DFT results

CNC(CH3)NC(a) → CNC(CH2)NC(a) + H(a) on the Ru(0001) facet | harmonic transition-state theory on optB88-vdW//rev-vdW-DF2 (remark: the same calculation in rev-vdW-DF2 missed its lab check on barriers) | log10 kf(200 °C) in s⁻¹: 1.9 | log10 kf(300 °C) in s⁻¹: 3.6 | log10 kf(400 °C) in s⁻¹: 4.8 | log₁₀(k_−1/s⁻¹), reverse step, per site with θ = 1 for each reacting adsorbate, T = 300 °C: 6.4
Al(CH3)F2(a) → Al(CH3)F(a) + F(a) on the Mo(111) facet | harmonic transition-state theory on rev-vdW-DF2 (remark: this method missed its lab check on barriers) | log10 kf(200 °C) in s⁻¹: 4.4 | log10 kf(300 °C) in s⁻¹: 5.9 | log10 kf(400 °C) in s⁻¹: 7.0 | log₁₀(k_−1/s⁻¹), reverse step, per site with θ = 1 for each reacting adsorbate, T = 300 °C: 10.2 | log10 of the reactive uptake coefficient per gas-surface collision at T = 300 °C: 0.0